mBEEF predicts that Cd3Ga3Sb3SeS2 [Cm] (remark: doubtful: it includes the strain energy of another functional's geometry) has an alloy formation enthalpy from the R3m parent compounds CdGaSbSe and CdGaSbS of 0.499 meV/atom.